TiFeZn$_2$ [F$\bar{4}$3m] was studied in DFT (r2SCAN), where its largest atomic moment equals 2.45 μB, its magnetisation equals 0.29 T, its size of the spin polarisation at Fermi level equals 11 % and its lead of parallel spins over the best other order equals 18 meV per magnetic atom. Within DFT (r2SCAN), ordered Mn$_2$Ga$_{0.5}$Al$_{2.5}$ [C2/m] is found to have a largest atomic moment of 3.04 μB, a magnetisation of 0.89 T, a size of the spin polarisation at Fermi level of 18 % and a lead of parallel spins over the best other order of 24 meV per magnetic atom. LaCrS3 [Pnma] was studied in DFT (r2SCAN), where its largest atomic moment equals 2.73 μB, its magnetisation equals 0.00 T and its lead of parallel spins over the best other order equals -6 meV per magnetic atom. LiCaCu$_3$Os$_3$O$_{12}$ [R$\bar{3}$] was studied in r2SCAN+U (remark: the magnetic order is undecided), where its largest atomic moment equals 1.14 μB, its magnetisation equals 0.22 T and its size of the spin polarisation at Fermi level equals 40 %.